When tungsten incorporated on the aluminum sublattice at the Σ5 (310) symmetric tilt grain boundary about [001] in CsCl-type NiAl (segregant areal density 1.29 nm^-2) is calculated with r2SCAN, the min. W-Ni interatomic distance, d_min is 2.42 Å, the min. W-Al interatomic distance, d_min is 2.82 Å and the increase in normal expansion over the pure, solute-free grain boundary is 0.01 Å.

We ran LDA on wurtzite Ga0.75Sc0.25N with Lu on 2.08% of the cation sites (stress-free, one quasi-random Ga35Sc12LuN48 cell) (remark: not checked against measurements) and found that its thickness-mode electromechanical coupling coefficient kt² is 8.2 %.

We ran RPBE//rev-vdW-DF2 on MoOCl₄* → MoCl₄* + O* on Mo(110) precovered with 5.3 H/nm² (periodic surface cell of 1.12 square nanometres) (remark: the saddle has no imaginary mode on a rigid slab; the top lies below the separated reactants or products) and found that its Ea,app (from the gas-phase reactant) is -3.63 eV and its change in transition-state energy from the clean surface, with both energies relative to the gas is 0.13 eV.

When gaseous SiCl2(C2H4) (name: dichloro(ethylene)silicon) is calculated with ωB97M-V//ωB97X-D3(BJ), the C 2p AO contribution to the ionized MO (vertical ionization) is 56 %, the Cl 3p AO contribution to the ionized MO (vertical ionization) is 16 %, the Si 3p AO contribution to the ionized MO (vertical ionization) is 15 %, the H 1s AO contribution to the ionized MO (vertical ionization) is 5 % and the hole-orbital RMS radius (vertical ionisation) is 1.8 Å.

We ran scalar-relativistic CCSD(T) on an isolated pair of neutral Na and Mn atoms (lowest electronic state found, relative to the separate atoms) (remark: not checked against measurements) and found that its potential energy of interaction with the atoms 1 Å apart is 56.34 eV, its potential energy of interaction with the atoms 1.1 Å apart is 37.14 eV, its potential energy of interaction with the atoms 1.2 Å apart is 24.74 eV, its potential energy of interaction with the atoms 1.3 Å apart is 16.82 eV, its potential energy of interaction with the atoms 1.4 Å apart is 11.68 eV and its potential energy of interaction with the atoms 1.5 Å apart is 8.689 eV.

We ran HSE06 ΔSCF on r²SCAN+rVV10 geometries on a C atom (in C9H10O2Ru; bonded to O and Ru) of reacted RuCpEt(CO)2 (inserted into a surface Si-N bond) on Si₃N₄ (amorphous, 4.3 NH₂ + 4.3 NH per nm²) (coverage = 0.86/nm2) (remark: not checked against measurements; one small patch, and a learned potential made the glass; the surface is metastable, as it has a lower form; other products may be lower) and found that its core-level C 1s binding-energy shift (relative to C bonded to O and Ru in gaseous RuCpEt(CO)2) is -2.67 eV.

When the coincidence interface of B20 CoSi(001) with O-terminated α-quartz SiO2(0001) (matched at 8:7 surface cells, rotated by 0°, SiO2 strained by 2.9% and 1.8%) is calculated with r2SCAN (remark: an idealized interface; a lower structure may exist; the partner has distorted; the interface was relaxed in a higher electronic state), the r_min(Co–O) across the interface is 1.89 Å, the r_min(Co–Si) across the interface is 3.05 Å, the r_min(Si–O) across the interface is 1.63 Å and the shortest Si-Si distance across the interface is 2.90 Å.

When the product complex in the Rh(SiH₃)Cl₂ + HCl silylation channel of the gas-phase RhCl₃ + SiH₄ reaction (multiplicity: singlet) is calculated with PBE0-D3(BJ)//ωB97X-D3(BJ) (remark: not checked against measurements; a ground state's spin is unsure), the ΔH_298 with respect to the isolated reactants is -148.3 kJ mol⁻¹.

When an In atom (bonded to 5 O at 2.10 to 2.27 Å) in low-density non-crystalline InGaZnO₄ (mass density 5.53 g/cm³) (pristine structure from quench run 4) is calculated with r2SCAN (remark: such values missed their lab check, which had only other elements; a learned potential made the glass), the C_Q(¹¹⁵In) is 255 MHz and the quadrupole asymmetry parameter η is 0.56.

We ran optB88-vdW//rev-vdW-DF2 on the reaction AlHI2* → AlI2* + H* on Cu(111) (remark: the same calculation in rev-vdW-DF2 missed its lab check) and found that its ETS − EIS, with the adsorbed reactant as initial state is 0.30 eV and its Ea,app (from the gas-phase reactant) is -1.86 eV.

When the gas-phase dissociation Hf(SiH3)(OMe)3 → Hf(SiH3)(OMe)2 + OCH3 is calculated with PBE0-D3(BJ)//ωB97X-D3(BJ) (remark: not checked against measurements), the dissociation energy at 0 K is 5.24 eV.

We ran HSE06 + Boltzmann transport with a constant relaxation time on β1-Cu3Al (space group Fm-3m) (r2SCAN structure) (remark: the same calculation in r2SCAN missed its lab check on Hall coefficients for a constant mean free path; the lattice has imaginary phonons at 295 K in one or more functionals) and found that its ordinary Hall coefficient R0 in the weak-field limit at 295 K (negative for electron-like carriers) is 0.181 ×10⁻¹⁰ m³/C.

When a 2-atom Pt cluster on the bare GaN(101̄0) surface (no reaction with the surface) is calculated with HSE06+D3(BJ)//r²SCAN+rVV10 (remark: the same calculation in r2SCAN+rVV10 missed its lab check), the energy of the heaped or upright form less the flat-lying form is 1.82 eV.

We ran PBEsol on randomly placed Si atoms on Ir sites in Ir (space group Fm-3m) (5.8 per 100 lattice sites) and found that its density is 21.7 g cm⁻³ and its volume dilatation referred to a perfect lattice of as many sites (uncertain by no less than 0.5 percentage points) is -0.6 %.

When interstitial N at the tetragonal MoSi₂(110)/Si-terminated 3C-SiC(111) coincidence interface (optimal segregation site, A = 0.71 nm² per solute, coincidence lattice of 4:9 surface meshes, azimuthal rotation 0.1°, SiC strained by -2% and -2.3%) is calculated with r2SCAN (remark: an idealized interface, with no sites tried inside the SiC), the nearest Si neighbour distance from the N solute is 1.77 Å, the net Bader charge of the N solute is -2.29 e and the volume of the Voronoi polyhedron around the N solute is 10.4 Å3.

We ran r²SCAN+rVV10 on rev-vdW-DF2 geometries on an ordered monolayer of the thiol C11H25NS (R-SH → RS* + H*, R = 11-aminoundecyl, H* on a surface anion) on bare monoclinic HfO₂(1̄11) substrate (packing density 2.29 molecules/nm², 1 per supercell) (remark: not checked against measurements) and found that its ΔE_rxn per molecule (vs uncoated surface + gas, negative if favourable) is -2.76 eV.

When the Ti_Al + B_i defect complex in cubic Al (aluminum) (space group Fm3̄m) (supercell of 108 sites, pair distance 3.18 Å, 3 shared host neighbours, B with 6 neighbouring Al) is calculated with RPBE on rescaled r²SCAN geometries (remark: not checked against measurements; takes r2SCAN's k-mesh correction, which is too large for this functional; the interaction reaches far, so further shells and periodic images may matter), the binding energy of the complex (positive if association is favoured) is -0.233 eV.

We ran r²SCAN-D4//ωB97X-D3(BJ) on the gas-phase dissociative electron attachment e⁻ + W(vinyl)Cl5 → W(vinyl)Cl4⁻ + Cl (remark: not checked against measurements) and found that its thermochemical onset at 0 K is -0.59 eV.

We ran G0W0 from r²SCAN + r²SCAN+rVV10 relaxation energies on an interstitial Mo atom in h-boron nitride (remark: a lower state may be missing; less sure for a partly filled d or f shell; a charge may not be stable; the host's gap may be too narrow; not converged with the cell's size; not checked against measurements) and found that its charge-state transition level (0/-2) referenced to the VBM is 5.87 eV.

When gaseous SnCl(NMe2) (name: chloro(dimethylamido)tin) is calculated with B2GP-PLYP-D3(BJ)//ωB97X-D3(BJ) (remark: not checked against measurements; a structure keeps a stray imaginary mode), the adiabatic ionisation energy is 7.91 eV.

When the reaction Ru(CH3)Cp(CO)2* → Ru(cyclo[CCHCHCHCH])(CH3)(CO)2* + H* on Ru(0001) is calculated with harmonic transition-state theory on optB88-vdW//rev-vdW-DF2 (remark: the same calculation in rev-vdW-DF2 missed its lab check on barriers; it probably has a faster way to split), the log10 kf(200 °C) in s⁻¹ is 10.7, the log10 kf(300 °C) in s⁻¹ is 11.0, the log10 kf(400 °C) in s⁻¹ is 11.3, the lg(k_rev/s⁻¹) at 300 °C, site-normalised, unit coverages is -2.8 and the log10 of the reactive sticking coefficient at 300 °C is 0.0.

We ran transition-state theory on ωB97M-V//r²SCAN+rVV10 on the reaction Ru(CO)3(tmm·H)* + H2 → RuH(CO)3(tmm·H)* + H* (with that H on an atom that held the fragment) on surface product of Ru(tmm)(CO)₃ + O-H* → O-Ru(CO)₃(tmm·H)* on a-SiO₂ with 4.1 OH sites per square nanometer (supercell area 1.45 nm², p_gas = 10 Pa) (remark: not checked against measurements; one patch of a glass that a learned potential made; the slab has a lower form; with estimated vibrations) and found that its lg(k/s⁻¹) for the reaction starting from the adsorbed state, 250 °C is -1.6.

When RhSi (space group Pnma) is calculated with PBEsol + defect scattering theory (remark: not checked against measurements; this defect holds the excess only above a site fraction of about 1e-10 at 400 °C; only the initial slope, as a whole at.% may add far less), the dilute-limit residual resistivity increase per at.% of excess Rh, off-stoichiometry accommodated by Rh antisites on the Si sublattice is 274 uOhm cm.

When Ag replacing Zn in ZnO (zinc oxide) (charge -1, atom: Zn with 4 O at 1.91 to 1.99 Å, 3.2 Å from the defect) is calculated with PBEsol ΔSCF on r²SCAN geometries (remark: such values missed their lab check, which had only other elements), the Zn 2p BE shift vs. pristine crystal is -0.52 eV.